Simulation summary

crystal; space group; case; functional; computed VBM–CBM gap [eV]
TaSn4S7Se3; P3m1; -; rev-vdW-DF2; 0.00
Nb3VSe10; Pm, no. 6; under biaxial strain of +2% in the (001) plane, other dimensions fixed; HSE06+D3(BJ); 0.49